{"compound": "MgHgS2 (magnesium mercury sulfide)", "space_group": "R3m", "system": "at 4 GPa", "method": "PBEsol", "remark": "without LO-TO splitting", "highest-frequency Γ mode without LO–TO splitting [1/cm]": 369}
{"compound": "3R-NbSe2", "space_group": "R3m", "method": "HSE06+D3(BJ)", "remark": "without LO-TO splitting", "highest-frequency Γ mode without LO–TO splitting [1/cm]": 307}
{"compound": "intermetallic Fe2Al3Ga", "space_group": "C2", "system": "-1% biaxial strain in the (001) plane", "method": "PBEsol", "remark": "without LO-TO splitting", "highest-frequency Γ mode without LO–TO splitting [1/cm]": 490}
{"compound": "InGa3NAs3", "space_group": "Pm", "system": "+3% biaxial strain in the (010) plane, other dimensions held", "method": "PBEsol", "remark": "without LO-TO splitting", "highest-frequency Γ mode without LO–TO splitting [1/cm]": 495}